compound, symmetry, case, method, remark, result, experiment
Ba3FeSn2O9, "P-3m1, #164", "Ca-for-Ba substitution (Ca_Ba) (site 2 of 2), 1/9 substitution", r2SCAN+rVV10, -, density of states within about 0.4 eV of the Fermi level 0.098 states/eV per atom; spin polarisation near the Fermi level 93.54 %; net spin moment of the cell 12 μB; largest spin moment on one atom 3.445 μB, -
Mg2AuZn3, R-3m, -, LDA, -, density of states within about 0.4 eV of the Fermi level 0.256 states/eV per atom, -
Zr4VCN4, "Cm, #8", -, OFR2, -, density of states within about 0.4 eV of the Fermi level 0.404 states/eV per atom, -
Pt4Sn, "C2/c, #15", "neutral Pt-on-Sn antisite defect (Pt_Sn), 30-atom supercell", LDA, -, density of states within about 0.4 eV of the Fermi level 0.763 states/eV per atom, -
Cu2SbTe3, Cc, "Co substituting for Cu (site 1 of 2), 1 in 12", r²SCAN, -, density of states within about 0.4 eV of the Fermi level 0.457 states/eV per atom, -
B2 RuAl, Pm-3m, -, vdW-DF3-opt2, -, density of states within about 0.4 eV of the Fermi level 0.769 states/eV per atom, -
Ir7In, "Fm-3m, #225", "neutral B at an interstitial site (B_i), 32-atom supercell", r²SCAN, -, density of states within about 0.4 eV of the Fermi level 0.732 states/eV per atom, -
CoNi3Cu4, "P4mm, #99", "neutral Co-site vacancy (V_Co), 32-atom supercell", r²SCAN, -, density of states within about 0.4 eV of the Fermi level 0.733 states/eV per atom; spin polarisation near the Fermi level -57.98 %; net spin moment of the cell 12.96 μB; largest spin moment on one atom 2.087 μB, -
Ta2Nb3VC3, "P3m1, #156", "Cr-for-vanadium substitution (Cr_V), 1/4 substitution", r²SCAN, -, density of states within about 0.4 eV of the Fermi level 0.393 states/eV per atom, -
V9Mo2, "C2/m, #12", "Zr-for-vanadium substitution (Zr_V) (site 3 of 5), 3.7% Zr doping", rev-vdW-DF2, -, density of states within about 0.4 eV of the Fermi level 1.349 states/eV per atom, -
Ba2Al3, "P-1, #2", "neutral Al-site vacancy (V_Al) (site 1 of 2), 30-atom supercell", HSE12s, -, density of states within about 0.4 eV of the Fermi level 0.524 states/eV per atom, -
Tl2WCl4Br2, "C2/m, #12", "neutral Cl-on-Br antisite defect (Cl_Br), 36-atom supercell", r2SCAN+SOC, -, density of states within about 0.4 eV of the Fermi level 0.684 states/eV per atom, -
Sc6CrTe2, "P-62m, #189", "I-for-Te substitution (I_Te), 1/6 substitution", r²SCAN, -, density of states within about 0.4 eV of the Fermi level 0.741 states/eV per atom, -
Y2ZnAl, "P4/mmm, #123", "neutral H at an interstitial site (H_i), 32-atom supercell", r2SCAN+SOC, -, density of states within about 0.4 eV of the Fermi level 0.520 states/eV per atom, -
TaWSSe3, "Cm, #8", "Br-for-Se substitution (Br_Se) (site 1 of 6), 1/12 substitution", rVV10, -, density of states within about 0.4 eV of the Fermi level 0.277 states/eV per atom, -
Ca2Ir4ZnP3, "P-4m2, #115", "neutral P-site vacancy (V_P) (5-fold site), 30-atom supercell", HSE06, -, density of states within about 0.4 eV of the Fermi level 0.254 states/eV per atom, -
Rh5NiS8, I-4m2, "neutral Ni-on-S antisite (next to 1 Ni and 3 Rh), 28-atom cell", r²SCAN, -, density of states within about 0.4 eV of the Fermi level 0.655 states/eV per atom, -
MnFe2Pd4Ni5, "P4/mmm, #123", "Pt-for-Ni substitution (Pt_Ni) (next to 4 Mn and 8 Ni), 20% Pt doping", rVV10, -, density of states within about 0.4 eV of the Fermi level 0.879 states/eV per atom; spin polarisation near the Fermi level -35.65 %; net spin moment of the cell 13.73 μB; largest spin moment on one atom 3.361 μB, -
Sr2Pt3GaSi4, "P-4m2, #115", "neutral Ga-on-Si antisite defect (Ga_Si) (site 3 of 3), 30-atom supercell", r²SCAN, -, density of states within about 0.4 eV of the Fermi level 0.348 states/eV per atom, -
SrPtGa, "P63/mmc, #194", "Hg-for-Ga substitution (Hg_Ga), 1/8 substitution", r2SCAN-L, -, density of states within about 0.4 eV of the Fermi level 0.553 states/eV per atom, -
Al4SiN2S, "Fmm2, #42", -, HSE06, -, density of states within about 0.4 eV of the Fermi level 0.135 states/eV per atom, -
Sr4Pd6Cu2SnSb7, "P1, #1", closely spaced dopants, HSE06, -, density of states within about 0.4 eV of the Fermi level 0.344 states/eV per atom, -
TiMn2Al, Fm-3m, -, r2SCAN+rVV10, doubtful, density of states within about 0.4 eV of the Fermi level 0.582 states/eV per atom; spin polarisation near the Fermi level -19.08 %; largest spin moment on one atom 2.361 μB, -
Ta3AlC2 MAX phase, -, "Ge-for-C substitution (Ge_C), 1/16 substitution", GGA-PBEsol, -, density of states within about 0.4 eV of the Fermi level 0.230 states/eV per atom, -
NpCo2, "Fd-3m, #227", -, r²SCAN, doubtful, density of states within about 0.4 eV of the Fermi level 1.625 states/eV per atom; spin polarisation near the Fermi level 59.77 %; largest spin moment on one atom 3.546 μB, "ordered moment = 0.5 μB (cubic Laves phase (MgCu2 type), for Np, neutron diffraction or Mössbauer)"
BaNbAs, "P4/nmm, #129", -, r²SCAN, -, density of states within about 0.4 eV of the Fermi level 0.410 states/eV per atom, -
Pd7ZnSb2As2, C2/m, "Ga substituting for Zn, 1 in 4", r²SCAN, -, density of states within about 0.4 eV of the Fermi level 0.404 states/eV per atom, -
La2Rh3Ge, R-3m, -, r2SCAN+SOC, -, density of states within about 0.4 eV of the Fermi level 0.496 states/eV per atom, -
Ca2InBiN, P4/mmm, "neutral Ca-on-In antisite, 30-atom cell", HISS, -, density of states within about 0.4 eV of the Fermi level 0.134 states/eV per atom, -
Sc2NbB6, "P6/mmm, #191", -, GGA-PBEsol, -, density of states within about 0.4 eV of the Fermi level 0.186 states/eV per atom, -
Co5NiCu2, Pmm2, -, AM05, -, density of states within about 0.4 eV of the Fermi level 1.150 states/eV per atom; spin polarisation near the Fermi level -65.43 %; largest spin moment on one atom 1.593 μB, -
Ca2Zn3In, "Cm, #8", "Ag-for-In substitution (Ag_In), 1/4 substitution", optB88-vdW, -, density of states within about 0.4 eV of the Fermi level 0.513 states/eV per atom, -